Relaxed structures from a DFT study of these cases:
- tetrakis(ethylmethylamido)hafnium adsorbed on Mo(110), with half a layer of O in threefold hollows (2×1)
- the reaction Hf(NEtMe)4 → Hf(NEtMe)3* + NEtMe* (Hf(NEtMe)4 = tetrakis(ethylmethylamido)hafnium) on Mo(110), with half a layer of O in threefold hollows (2×1)
- the reaction Hf(NEtMe)4 → C12H31HfN4* + H* (by C-H scission, on the surface's metal atoms; Hf(NEtMe)4 = tetrakis(ethylmethylamido)hafnium) on Mo(110), with half a layer of O in threefold hollows (2×1)

They can include metastable forms and reference structures, such as a clean host or a free molecule. Learned potentials proposed many of the starting structures, and made any amorphous part.

A slab (C12H32HfMo64N4O8), relaxed in r2SCAN+rVV10 with the first 32 atoms held:
121
Lattice="10.8912 0 0 -3.6304 10.2683 0 0 0 30" pbc="T T F"
Mo 0.908 1.284 6
Mo 3.63 1.284 6
Mo 6.353 1.284 6
Mo 9.076 1.284 6
Mo 0 3.851 6
Mo 2.723 3.851 6
Mo 5.446 3.851 6
Mo 8.168 3.851 6
Mo -0.908 6.418 6
Mo 1.815 6.418 6
Mo 4.538 6.418 6
Mo 7.261 6.418 6
Mo -1.815 8.985 6
Mo 0.908 8.985 6
Mo 3.63 8.985 6
Mo 6.353 8.985 6
Mo 0 0 8.223
Mo 2.723 0 8.223
Mo 5.446 0 8.223
Mo 8.168 0 8.223
Mo -0.908 2.567 8.223
Mo 1.815 2.567 8.223
Mo 4.538 2.567 8.223
Mo 7.261 2.567 8.223
Mo -1.815 5.134 8.223
Mo 0.908 5.134 8.223
Mo 3.63 5.134 8.223
Mo 6.353 5.134 8.223
Mo -2.723 7.701 8.223
Mo 0 7.701 8.223
Mo 2.723 7.701 8.223
Mo 5.446 7.701 8.223
Mo 3.613 1.293 10.417
Mo 9.051 1.302 10.416
Mo 2.717 3.872 10.447
Mo 8.14 3.878 10.441
Mo 1.833 6.414 10.447
Mo 0.892 9.005 10.414
Mo 6.334 9.008 10.399
Mo 0.902 1.292 10.469
Mo 6.342 1.295 10.483
Mo -0.017 3.874 10.48
Mo 5.421 3.873 10.502
Mo -0.905 6.423 10.491
Mo 4.551 6.417 10.507
Mo 7.263 6.417 10.451
Mo -1.821 8.993 10.463
Mo 3.618 8.997 10.471
Mo 10.776 0.05 12.612
Mo 5.337 0.068 12.624
Mo 9.822 2.637 12.581
Mo 4.398 2.665 12.619
Mo 5.456 7.694 12.644
Mo 2.61 7.781 12.592
Mo 8.064 7.829 12.59
Mo 1.806 2.515 12.673
Mo 7.223 2.541 12.693
Mo 0.911 5.079 12.67
Mo 6.433 5.155 12.746
Mo 0.026 7.65 12.662
Mo -0.876 10.24 12.664
Mo 4.549 10.255 12.672
Mo 8.932 5.138 12.773
Mo 3.456 5.112 12.898
O 1.266 0.858 13.781
O 6.747 0.903 13.814
O 0.368 3.423 13.786
O -0.418 6.055 13.846
O -1.345 8.636 13.783
O 4.066 8.641 13.783
O 5.796 3.491 13.965
O 5.09 6.151 13.954
N 7.704 5.296 14.835
H 2.982 2.369 14.86
H 7.438 7.39 14.887
H -1.398 4.118 15.015
N 3.173 5.007 15.242
H -1.782 6.866 15.249
H 3.23 7.15 15.176
H 7.998 3.271 15.37
H 1.609 6.447 15.363
C 8.057 6.621 15.38
C 8.515 4.228 15.506
C 2.666 6.344 15.636
H 6.283 1.899 15.705
H 1.248 4.287 15.673
Hf 5.392 4.892 15.694
H 5.017 7.918 15.72
C 2.561 2.605 15.849
H 1.647 2.022 15.947
C 2.277 4.081 15.984
H 7.804 6.691 16.435
H 3.295 2.251 16.564
H 5.019 1.261 16.725
C 5.888 1.94 16.718
H 2.74 6.472 16.725
H 7.229 8.729 16.728
C 5.223 7.821 16.786
H 5.882 9.853 16.791
N 5.442 3.303 17
H 2.33 4.36 17.047
C 8.826 4.442 16.983
H -1.449 5.327 17.142
N 5.552 6.416 17.082
C 6.246 8.894 17.167
H 7.216 0.377 17.345
H 9.397 3.579 17.331
H 4.282 8.077 17.3
H 7.923 4.516 17.589
C 6.929 1.376 17.68
H 7.826 1.996 17.707
H 6.365 8.992 18.247
C 4.773 3.368 18.293
H 4.026 2.565 18.39
H 4.254 4.319 18.422
C 6.047 6.298 18.443
H 6.991 6.842 18.587
H 6.547 1.285 18.699
H 6.233 5.261 18.707
H 5.469 3.254 19.134
H 5.328 6.709 19.168

A slab (C12H32HfMo64N4O8), relaxed in r2SCAN+rVV10 with the first 32 atoms held:
121
Lattice="10.8912 0 0 -3.6304 10.2683 0 0 0 30" pbc="T T F"
Mo 0.908 1.284 6
Mo 3.63 1.284 6
Mo 6.353 1.284 6
Mo 9.076 1.284 6
Mo 0 3.851 6
Mo 2.723 3.851 6
Mo 5.446 3.851 6
Mo 8.168 3.851 6
Mo -0.908 6.418 6
Mo 1.815 6.418 6
Mo 4.538 6.418 6
Mo 7.261 6.418 6
Mo -1.815 8.985 6
Mo 0.908 8.985 6
Mo 3.63 8.985 6
Mo 6.353 8.985 6
Mo 0 0 8.223
Mo 2.723 0 8.223
Mo 5.446 0 8.223
Mo 8.168 0 8.223
Mo -0.908 2.567 8.223
Mo 1.815 2.567 8.223
Mo 4.538 2.567 8.223
Mo 7.261 2.567 8.223
Mo -1.815 5.134 8.223
Mo 0.908 5.134 8.223
Mo 3.63 5.134 8.223
Mo 6.353 5.134 8.223
Mo -2.723 7.701 8.223
Mo 0 7.701 8.223
Mo 2.723 7.701 8.223
Mo 5.446 7.701 8.223
Mo 3.623 1.289 10.447
Mo 9.095 1.281 10.446
Mo 2.705 3.879 10.407
Mo 8.157 3.867 10.418
Mo 1.79 6.437 10.42
Mo 7.24 6.421 10.413
Mo 0.875 9.011 10.442
Mo 6.347 9.007 10.44
Mo 0.923 1.288 10.508
Mo 6.354 1.29 10.482
Mo -0.008 3.86 10.476
Mo 5.438 3.857 10.467
Mo -0.917 6.428 10.484
Mo 4.533 6.426 10.474
Mo -1.842 9.011 10.5
Mo 3.612 9.006 10.481
Mo 9.875 2.625 12.615
Mo 4.432 2.697 12.592
Mo 3.518 5.198 12.627
Mo 8.965 5.2 12.621
Mo 2.567 7.766 12.598
Mo 8.027 7.767 12.598
Mo 5.306 0.033 12.711
Mo 7.278 2.519 12.653
Mo 1.831 2.55 12.663
Mo 0.918 5.113 12.678
Mo 6.381 5.105 12.673
Mo 5.426 7.642 12.658
Mo -0.038 7.675 12.691
Mo 4.549 10.205 12.661
Mo 2.807 0.031 12.764
Mo 7.09 10.219 12.88
O 6.831 0.905 13.817
O 0.439 3.503 13.792
O 5.901 3.489 13.791
O -0.511 6.035 13.81
O 4.924 6.016 13.807
O 3.993 8.575 13.79
O -1.481 8.621 13.929
O 1.443 1.011 13.979
H 9.034 1.987 14.729
N 3.989 0.111 14.981
H 5.429 1.673 15.073
H 7.21 7.587 15.067
N 6.867 9.703 15.149
H 3.757 2.183 15.247
H 0.835 8.313 15.161
H 5.514 8.05 15.309
H 2.242 9.392 15.312
C 4.48 1.41 15.534
C 6.549 8.316 15.545
C 1.175 9.279 15.543
H -1.83 6.928 15.61
C 9.498 1.737 15.699
H -0.408 2.187 15.738
Hf -1.851 10.016 15.724
H 4.876 10.113 15.706
H 1.919 2.875 15.775
C 9.509 0.245 15.92
H 8.858 2.215 16.446
H -0.395 6.673 16.559
C -1.437 7.031 16.62
H 6.675 8.196 16.63
H 1.081 9.236 16.631
C 1.707 2.688 16.828
H 9.69 0.049 16.988
C 4.735 1.479 17.037
N -1.437 8.441 17
N 1.498 1.27 17.075
H 0.822 3.287 17.069
H 8.677 5.092 17.14
H 5.587 0.861 17.324
H 4.987 2.513 17.282
H 2.541 3.083 17.428
H 3.868 1.189 17.63
C 8.678 6.105 17.553
H 7.64 6.427 17.659
H 0.15 8.003 18.317
C -0.774 8.601 18.285
H 9.978 1.723 18.413
C 1.151 1.025 18.477
H -1.769 6.056 18.548
H -0.496 9.639 18.469
H -2.713 10.232 18.592
C -0.021 1.836 19.029
H 2.027 1.225 19.119
H 0.209 2.898 19.102
H -1.396 8.277 19.13
H -0.256 1.481 20.034

A slab (C12H32HfMo64N4O8), relaxed in r2SCAN+rVV10 with the first 32 atoms held:
121
Lattice="10.8912 0 0 -3.6304 10.2683 0 0 0 30" pbc="T T F"
Mo 0.908 1.284 6
Mo 3.63 1.284 6
Mo 6.353 1.284 6
Mo 9.076 1.284 6
Mo 0 3.851 6
Mo 2.723 3.851 6
Mo 5.446 3.851 6
Mo 8.168 3.851 6
Mo -0.908 6.418 6
Mo 1.815 6.418 6
Mo 4.538 6.418 6
Mo 7.261 6.418 6
Mo -1.815 8.985 6
Mo 0.908 8.985 6
Mo 3.63 8.985 6
Mo 6.353 8.985 6
Mo 0 0 8.223
Mo 2.723 0 8.223
Mo 5.446 0 8.223
Mo 8.168 0 8.223
Mo -0.908 2.567 8.223
Mo 1.815 2.567 8.223
Mo 4.538 2.567 8.223
Mo 7.261 2.567 8.223
Mo -1.815 5.134 8.223
Mo 0.908 5.134 8.223
Mo 3.63 5.134 8.223
Mo 6.353 5.134 8.223
Mo -2.723 7.701 8.223
Mo 0 7.701 8.223
Mo 2.723 7.701 8.223
Mo 5.446 7.701 8.223
Mo 3.6 1.283 10.417
Mo 9.063 1.305 10.408
Mo 8.125 3.885 10.445
Mo 1.827 6.422 10.438
Mo 7.238 6.424 10.435
Mo 0.908 9.005 10.43
Mo 6.332 8.981 10.437
Mo 0.888 1.278 10.455
Mo 6.359 1.296 10.461
Mo 2.718 3.849 10.453
Mo -0.006 3.861 10.468
Mo 5.405 3.87 10.503
Mo -0.909 6.431 10.468
Mo 4.533 6.403 10.527
Mo -1.823 8.992 10.479
Mo 3.615 8.994 10.466
Mo 8.227 0.028 12.644
Mo 5.363 0.123 12.607
Mo 10.831 0.152 12.596
Mo 4.482 2.555 12.606
Mo 9.904 2.67 12.603
Mo 0.872 5.148 12.64
Mo 8.917 5.241 12.629
Mo 0.022 7.712 12.646
Mo 5.483 7.696 12.593
Mo 8.067 7.804 12.635
Mo 1.829 2.559 12.71
Mo 7.28 2.563 12.661
Mo 2.698 7.745 12.651
Mo -0.886 10.251 12.687
Mo 3.371 5.218 12.881
Mo 6.4 5.187 12.9
O 1.345 0.902 13.847
O 6.814 0.903 13.792
O 0.372 3.502 13.804
O -0.493 6.08 13.781
O -1.38 8.624 13.812
O 4.157 8.664 13.768
O 5.881 3.407 13.892
O 3.317 3.431 13.99
H 1.66 8.011 14.698
H 8.732 5.102 15.1
H 7.766 7.222 15.12
H 3.934 0.511 15.202
N 6.637 5.427 15.187
N 3.068 5.601 15.243
H 6.006 7.455 15.226
H 7.761 3.647 15.298
H 0.952 5.313 15.51
H 2.703 1.688 15.632
C 7.852 4.685 15.623
C 6.836 6.829 15.563
H 4.036 7.444 15.551
H 1.899 3.849 15.662
Hf 4.741 4.194 15.657
C 1.945 7.828 15.755
C 1.906 4.918 15.868
C 3.153 6.917 15.902
H 6.248 0.886 16.024
C 3.609 1.216 16.011
N 4.62 2.221 16.21
H 1.048 7.433 16.234
H 2.17 8.81 16.174
H 6.941 6.966 16.642
C 5.881 1.683 16.682
H 6.652 2.462 16.695
H 1.954 5.066 16.952
H 3.27 6.739 16.976
H -1.159 9.929 16.959
C 8.176 4.712 17.115
C 3.248 0.378 17.234
H 9.023 4.045 17.292
H 8.465 5.705 17.459
H 5.26 6.742 17.532
H 0.47 10.084 17.618
H 5.828 1.295 17.708
H 7.329 4.369 17.712
N 4.776 4.683 17.694
H 2.865 1.011 18.038
C 5.141 5.965 18.28
H 4.574 2.747 18.471
H 2.306 3.587 18.598
C 4.452 3.775 18.8
H 6.083 5.898 18.847
H 4.378 6.325 18.985
C 3.032 3.929 19.339
H 5.168 3.942 19.621
H 2.796 4.966 19.591
H 2.897 3.33 20.243

A slab (C12H32HfMo64N4O8), relaxed in r2SCAN+rVV10 with the first 32 atoms held:
121
Lattice="10.8912 0 0 -3.6304 10.2683 0 0 0 30" pbc="T T F"
Mo 0.908 1.284 6
Mo 3.63 1.284 6
Mo 6.353 1.284 6
Mo 9.076 1.284 6
Mo 0 3.851 6
Mo 2.723 3.851 6
Mo 5.446 3.851 6
Mo 8.168 3.851 6
Mo -0.908 6.418 6
Mo 1.815 6.418 6
Mo 4.538 6.418 6
Mo 7.261 6.418 6
Mo -1.815 8.985 6
Mo 0.908 8.985 6
Mo 3.63 8.985 6
Mo 6.353 8.985 6
Mo 0 0 8.223
Mo 2.723 0 8.223
Mo 5.446 0 8.223
Mo 8.168 0 8.223
Mo -0.908 2.567 8.223
Mo 1.815 2.567 8.223
Mo 4.538 2.567 8.223
Mo 7.261 2.567 8.223
Mo -1.815 5.134 8.223
Mo 0.908 5.134 8.223
Mo 3.63 5.134 8.223
Mo 6.353 5.134 8.223
Mo -2.723 7.701 8.223
Mo 0 7.701 8.223
Mo 2.723 7.701 8.223
Mo 5.446 7.701 8.223
Mo 3.625 1.301 10.438
Mo 9.037 1.31 10.436
Mo 2.738 3.849 10.448
Mo 8.147 3.857 10.446
Mo 1.803 6.432 10.42
Mo 7.242 6.439 10.413
Mo 0.887 8.989 10.417
Mo 6.329 9.004 10.412
Mo 0.897 1.297 10.472
Mo 6.325 1.306 10.503
Mo 5.459 3.848 10.526
Mo 0.002 3.858 10.479
Mo -0.913 6.423 10.473
Mo 4.535 6.429 10.473
Mo -1.822 8.992 10.472
Mo 3.624 8.996 10.484
Mo 5.294 0.084 12.621
Mo 10.751 0.061 12.588
Mo 9.897 2.64 12.628
Mo 3.522 5.225 12.612
Mo 8.983 5.253 12.6
Mo 2.621 7.757 12.626
Mo 8.061 7.78 12.612
Mo 1.833 2.512 12.661
Mo 0.937 5.099 12.674
Mo 6.368 5.094 12.679
Mo 0.03 7.667 12.677
Mo 5.468 7.682 12.673
Mo -0.918 10.212 12.67
Mo 4.518 10.245 12.684
Mo 7.39 2.604 12.838
Mo 4.377 2.53 12.862
O 1.257 0.874 13.769
O 0.453 3.469 13.813
O -0.465 6.046 13.81
O 5.002 6.081 13.798
O -1.414 8.589 13.814
O 4.047 8.612 13.807
O 6.699 0.891 13.919
O 5.929 3.514 13.968
H 3.333 4.478 14.638
H 7.653 5.516 14.818
H 1.183 9.629 14.969
N 8.215 2.642 15.146
H 8.735 0.569 15.219
N 3.935 2.51 15.212
H -1.163 4.135 15.155
H 10.13 1.668 15.296
H 3.187 0.552 15.426
C 9.082 1.535 15.597
C 3.599 3.924 15.566
H 2.428 8.541 15.567
H 1.975 1.776 15.703
Hf 6.092 2.021 15.728
C 8.817 3.884 15.706
C 7.931 5.108 15.803
C 3.027 1.539 15.855
H 4.486 4.453 15.93
C 1.67 9.273 15.896
H 1.47 3.868 16.005
H 0.122 7.782 16.093
H 7.005 4.912 16.345
H 8.485 5.907 16.302
C 2.402 4.182 16.474
N 5.935 0.128 16.554
H 2.343 5.262 16.633
H 9.083 1.465 16.694
H 9.17 3.653 16.715
C 0.605 8.543 16.712
H 3.214 1.463 16.932
H -0.163 9.231 17.07
H 3.907 9.225 17.283
H 2.481 3.703 17.451
N 6.406 2.815 17.603
H 4.323 2.975 17.602
H 1.044 8.044 17.578
C 3.142 9.929 17.648
H 7.278 0.496 18.129
H 8.43 2.628 18.178
C 5.141 2.984 18.321
H 2.566 9.408 18.424
C 7.511 3.128 18.482
H 7.716 4.209 18.525
H 5.109 3.988 18.777
H 4.722 0.944 18.901
C 4.826 1.921 19.373
H 7.311 2.802 19.509
H 3.887 2.165 19.877
H 5.599 1.85 20.139

A slab (C12H32HfMo64N4O8), relaxed in r2SCAN+rVV10 with the first 32 atoms held:
121
Lattice="10.8912 0 0 -3.6304 10.2683 0 0 0 30" pbc="T T F"
Mo 0.908 1.284 6
Mo 3.63 1.284 6
Mo 6.353 1.284 6
Mo 9.076 1.284 6
Mo 0 3.851 6
Mo 2.723 3.851 6
Mo 5.446 3.851 6
Mo 8.168 3.851 6
Mo -0.908 6.418 6
Mo 1.815 6.418 6
Mo 4.538 6.418 6
Mo 7.261 6.418 6
Mo -1.815 8.985 6
Mo 0.908 8.985 6
Mo 3.63 8.985 6
Mo 6.353 8.985 6
Mo 0 0 8.223
Mo 2.723 0 8.223
Mo 5.446 0 8.223
Mo 8.168 0 8.223
Mo -0.908 2.567 8.223
Mo 1.815 2.567 8.223
Mo 4.538 2.567 8.223
Mo 7.261 2.567 8.223
Mo -1.815 5.134 8.223
Mo 0.908 5.134 8.223
Mo 3.63 5.134 8.223
Mo 6.353 5.134 8.223
Mo -2.723 7.701 8.223
Mo 0 7.701 8.223
Mo 2.723 7.701 8.223
Mo 5.446 7.701 8.223
Mo 3.61 1.289 10.428
Mo 9.048 1.305 10.424
Mo 8.143 3.864 10.428
Mo 7.247 6.442 10.402
Mo 0.889 8.995 10.421
Mo 6.334 9.009 10.41
Mo 0.894 1.298 10.474
Mo 6.332 1.291 10.484
Mo -0.001 3.86 10.486
Mo 2.721 3.874 10.456
Mo 5.43 3.871 10.491
Mo -0.909 6.422 10.469
Mo 1.838 6.413 10.461
Mo 4.544 6.427 10.506
Mo -1.82 8.993 10.475
Mo 3.621 8.992 10.473
Mo 5.334 0.074 12.628
Mo 10.761 0.069 12.605
Mo 9.839 2.622 12.638
Mo 4.411 2.688 12.612
Mo 8.947 5.252 12.594
Mo 2.617 7.777 12.61
Mo 8.076 7.783 12.61
Mo 1.811 2.52 12.686
Mo 7.243 2.57 12.727
Mo 0.921 5.078 12.683
Mo 6.374 5.128 12.653
Mo 0.03 7.662 12.676
Mo 5.477 7.676 12.661
Mo -0.886 10.223 12.684
Mo 4.531 10.251 12.67
Mo 3.489 5.111 12.993
O 1.273 0.86 13.786
O 6.726 0.888 13.828
O 0.361 3.435 13.801
O -0.472 6.026 13.797
O -1.4 8.598 13.803
O 4.074 8.635 13.782
O 5.823 3.522 13.967
O 5.214 6.133 14.003
H 8.522 2.981 14.372
H 2.989 2.387 14.835
N 3.228 5.027 15.194
H 3.482 7.158 15.238
H 1.806 6.602 15.437
H 7.371 2.276 15.545
H 5.317 8.029 15.515
C 8.175 3.01 15.576
H 1.273 4.334 15.567
C 2.859 6.382 15.671
H 7.834 8.23 15.704
C 2.594 2.658 15.828
Hf 5.617 4.858 15.813
H -1.216 5.126 15.802
H 9.574 1.425 15.872
C 2.292 4.133 15.914
N 7.725 4.289 15.894
H 1.7 2.053 15.98
H 6.965 9.733 15.966
H -0.597 3.017 16.094
C 9.396 2.428 16.265
C 8.768 5.172 16.41
H 8.416 6.199 16.401
C 7.138 8.735 16.377
H 3.364 2.36 16.534
C 5.816 7.977 16.479
H 5.899 1.952 16.695
H 2.967 6.448 16.762
N 5.931 6.579 16.88
H 2.307 4.429 16.968
H 5.157 8.5 17.194
H 9.223 2.349 17.34
H 7.631 8.863 17.342
H 9.042 4.911 17.442
N 5.088 3.73 17.451
C 5.557 2.366 17.65
H 4.716 1.721 17.956
C 6.426 6.495 18.25
H 3.927 5.193 18.41
H 7.412 6.962 18.359
H 7.474 2.946 18.452
C 4.262 4.165 18.557
H 6.522 5.458 18.566
H 7.079 1.235 18.707
C 6.67 2.248 18.689
H 3.372 3.526 18.674
H 5.745 7.011 18.943
H 4.801 4.138 19.514
H 6.307 2.478 19.692

A slab (C12H32HfMo64N4O8), relaxed in r2SCAN+rVV10 with the first 32 atoms held:
121
Lattice="10.8912 0 0 -3.6304 10.2683 0 0 0 30" pbc="T T F"
Mo 0.908 1.284 6
Mo 3.63 1.284 6
Mo 6.353 1.284 6
Mo 9.076 1.284 6
Mo 0 3.851 6
Mo 2.723 3.851 6
Mo 5.446 3.851 6
Mo 8.168 3.851 6
Mo -0.908 6.418 6
Mo 1.815 6.418 6
Mo 4.538 6.418 6
Mo 7.261 6.418 6
Mo -1.815 8.985 6
Mo 0.908 8.985 6
Mo 3.63 8.985 6
Mo 6.353 8.985 6
Mo 0 0 8.223
Mo 2.723 0 8.223
Mo 5.446 0 8.223
Mo 8.168 0 8.223
Mo -0.908 2.567 8.223
Mo 1.815 2.567 8.223
Mo 4.538 2.567 8.223
Mo 7.261 2.567 8.223
Mo -1.815 5.134 8.223
Mo 0.908 5.134 8.223
Mo 3.63 5.134 8.223
Mo 6.353 5.134 8.223
Mo -2.723 7.701 8.223
Mo 0 7.701 8.223
Mo 2.723 7.701 8.223
Mo 5.446 7.701 8.223
Mo 3.626 1.299 10.433
Mo 9.036 1.315 10.448
Mo 2.732 3.855 10.438
Mo 1.804 6.442 10.416
Mo 7.244 6.431 10.408
Mo 0.889 9.001 10.421
Mo 6.329 9 10.406
Mo 0.889 1.307 10.467
Mo 6.326 1.3 10.511
Mo 5.463 3.847 10.52
Mo 8.167 3.839 10.466
Mo 0.009 3.867 10.478
Mo -0.912 6.43 10.461
Mo 4.533 6.425 10.473
Mo -1.821 8.992 10.468
Mo 3.622 8.999 10.484
Mo 5.312 0.128 12.65
Mo 10.741 0.069 12.565
Mo 1.809 2.522 12.647
Mo 0.935 5.095 12.649
Mo 3.516 5.23 12.614
Mo 8.984 5.245 12.591
Mo 2.618 7.783 12.608
Mo 8.071 7.779 12.597
Mo 6.344 5.059 12.666
Mo 0.035 7.679 12.674
Mo 5.481 7.667 12.663
Mo -0.908 10.22 12.675
Mo 4.509 10.228 12.689
Mo 4.361 2.575 12.798
Mo 9.897 2.616 12.764
Mo 7.369 2.572 12.859
O 1.255 0.863 13.753
O -0.417 6.054 13.792
O 5.013 6.067 13.794
O -1.432 8.589 13.805
O 4.068 8.579 13.799
O 0.527 3.507 13.861
O 6.724 0.841 14.038
O 5.918 3.452 14.017
N 8.796 2.714 14.628
H 8.26 5.716 14.553
H 2.809 4.56 14.771
H 9.119 0.596 14.865
N 3.691 2.682 15.251
H 2.533 9.011 15.294
C 9.205 1.534 15.421
H 4.451 4.637 15.391
H -0.825 4.143 15.522
C 3.503 4.122 15.532
H 7.082 4.874 15.545
C 8.142 5.09 15.457
H 2.718 0.843 15.618
Hf 5.677 1.889 15.576
H 1.636 2.242 15.62
C 9.009 3.858 15.57
H 10.255 1.628 15.729
H 0.061 8.337 15.656
C 2.629 1.889 15.9
H 1.252 7.05 15.854
H 8.597 1.44 16.326
H 8.434 5.784 16.251
C 0.901 8 16.267
C 2.03 9.025 16.26
N 5.253 0.126 16.545
H 8.828 3.471 16.578
C 2.914 4.492 16.887
H 2.717 1.956 16.988
H 1.862 4.218 16.966
H 2.99 5.574 17.011
H 2.791 8.717 17.002
H 5.633 4.688 17.131
N 6.388 2.749 17.321
H 0.53 7.802 17.275
H 3.457 4.019 17.705
C 4.575 0.187 17.833
C 6.237 4.107 17.832
H -0.059 10.015 17.796
H 7.299 0.932 17.889
H 7.218 4.606 17.876
H 4.472 1.22 18.171
C 7.153 1.945 18.267
H 8.144 2.386 18.459
H 1.516 9.907 18.598
H 6.647 1.856 19.235
C 5.612 4.204 19.227
H 4.732 3.564 19.317
H 5.306 5.233 19.422
H 6.315 3.916 20.009

A slab (C12H32HfMo64N4O8), relaxed in r2SCAN+rVV10 with the first 32 atoms held:
121
Lattice="10.8912 0 0 -3.6304 10.2683 0 0 0 30" pbc="T T F"
Mo 0.908 1.284 6
Mo 3.63 1.284 6
Mo 6.353 1.284 6
Mo 9.076 1.284 6
Mo 0 3.851 6
Mo 2.723 3.851 6
Mo 5.446 3.851 6
Mo 8.168 3.851 6
Mo -0.908 6.418 6
Mo 1.815 6.418 6
Mo 4.538 6.418 6
Mo 7.261 6.418 6
Mo -1.815 8.985 6
Mo 0.908 8.985 6
Mo 3.63 8.985 6
Mo 6.353 8.985 6
Mo 0 0 8.223
Mo 2.723 0 8.223
Mo 5.446 0 8.223
Mo 8.168 0 8.223
Mo -0.908 2.567 8.223
Mo 1.815 2.567 8.223
Mo 4.538 2.567 8.223
Mo 7.261 2.567 8.223
Mo -1.815 5.134 8.223
Mo 0.908 5.134 8.223
Mo 3.63 5.134 8.223
Mo 6.353 5.134 8.223
Mo -2.723 7.701 8.223
Mo 0 7.701 8.223
Mo 2.723 7.701 8.223
Mo 5.446 7.701 8.223
Mo 3.619 1.286 10.433
Mo 9.05 1.303 10.419
Mo 2.72 3.871 10.448
Mo 8.14 3.871 10.427
Mo 7.245 6.445 10.402
Mo 0.889 8.999 10.421
Mo 6.333 9.009 10.415
Mo 0.901 1.289 10.467
Mo 6.336 1.295 10.491
Mo -0.002 3.854 10.475
Mo 5.424 3.878 10.484
Mo -0.911 6.425 10.471
Mo 1.833 6.416 10.462
Mo 4.54 6.425 10.506
Mo -1.818 8.992 10.478
Mo 3.616 8.995 10.48
Mo 5.344 0.081 12.643
Mo 10.76 0.087 12.607
Mo 9.853 2.617 12.613
Mo 4.408 2.713 12.616
Mo 6.34 5.137 12.642
Mo 8.923 5.261 12.614
Mo 2.606 7.8 12.609
Mo 8.071 7.772 12.616
Mo 8.167 -0.001 12.681
Mo 1.811 2.512 12.669
Mo 7.211 2.559 12.71
Mo 0.908 5.075 12.671
Mo 0.015 7.654 12.676
Mo 5.466 7.682 12.668
Mo -0.876 10.213 12.695
Mo 3.456 5.099 12.974
H 8.66 3.529 13.693
O 1.291 0.854 13.788
O 0.395 3.42 13.792
O -0.456 6.019 13.819
O -1.422 8.587 13.815
O 4.081 8.645 13.794
O 6.739 0.899 13.858
O 5.87 3.532 14.022
O 5.149 6.123 14.002
H 3.303 7.184 15.12
H 3.116 2.408 15.178
N 3.135 5.051 15.234
H 1.654 6.578 15.377
C 2.715 6.42 15.616
H 7.295 8.357 15.625
H 1.445 2.191 15.653
H 7.536 2.509 15.734
H 1.171 4.467 15.673
H -0.59 3.238 15.768
Hf 5.396 4.807 15.757
H 4.87 7.967 15.78
C 2.367 2.696 15.926
H -1.289 5.469 15.929
H 5.726 1.788 16.007
C 2.183 4.199 15.995
N 7.728 4.495 16.05
C 8.2 3.303 16.065
H 8.204 6.526 16.172
H 6.449 9.736 16.304
C 8.643 5.571 16.438
C 9.561 2.911 16.507
C 6.726 8.695 16.496
H 9.637 1.829 16.604
H 2.837 6.57 16.698
C 5.459 7.863 16.687
H 2.705 2.287 16.874
C 5.371 1.962 17.028
H 2.252 4.521 17.043
N 5.658 6.444 16.98
H 4.461 1.349 17.123
N 5.046 3.375 17.19
H 7.39 8.684 17.363
H -1.066 3.385 17.456
H 8.812 5.557 17.519
H 4.862 8.308 17.501
H 6.735 0.438 17.732
C 6.397 1.433 18.033
H 7.27 2.086 18.098
C 6.181 6.282 18.329
C 4.394 3.631 18.46
H 4.042 4.663 18.514
H 6.429 5.24 18.534
H 7.091 6.872 18.492
H 3.525 2.972 18.609
H 5.972 1.351 19.034
H 5.447 6.611 19.08
H 5.064 3.471 19.316
